Simulation summary

Task: estimate the r2SCAN on r2SCAN+rVV10 geometries result for a C atom (in a molecule with no bond to the surface; bonded to 3 H and C; one of 3 alike) of intact adsorbed tBuNH2 on α-cristobalite SiO₂ (101) with silanol number α_OH = 4.9 nm⁻² (single silanols) (surface coverage 0.61 nm⁻²).
Answer: ground-state partial charge on C from Bader analysis 0.02 e, Bader charge of C with the core hole (hole charge included) -1.08 e, core-hole-induced increase in the adsorbate's Bader electron count (overestimates CT) 0.06 and range of initial-state C 1s core-level shifts among like atoms (max − min) 0.18 eV

Q: What does r2SCAN on r2SCAN+rVV10 geometries give for a C atom (in C4H10AlO; bonded to 2 H, O and C) of the adsorbed product of the step O-AlEt2* + H2O2 → O-AlEt(OEt)* + H2O (earlier: AlEt3 monomer binds at O-H and loses Et as C2H6) on hydroxylated α-Al2O3(0001), with 15.3 bridging OH per nm² (coverage 0.73 per nm²) (remark: the product may have lower forms)?
A: The ground-state partial charge on C from Bader analysis is 0.58 e, the Bader charge of C with the core hole (hole charge included) is -0.53 e and the core-hole-induced increase in the adsorbate's Bader electron count (overestimates CT) is 0.09.

Q: What does r2SCAN on r2SCAN+rVV10 geometries give for a C atom (bonded to O and Co; C-O 1.17 Å, C-Co 1.72 Å) of intact adsorbed dicobalt hexacarbonyl tert-butylacetylene on fluorinated (1̄11) face of monoclinic-phase HfO₂ carrying 18.3 fluorine atoms per square nanometer (surface coverage 0.76 nm⁻²) (remark: the surface is metastable, as it has a lower form; a bond of the surface opens; less sure, as electrons probably drifted into a level that the hole pulls down)?
A: The Bader charge of C with the core hole (hole charge included) is 0.36 e and the core-hole-induced increase in the adsorbate's Bader electron count (overestimates CT) is 0.06.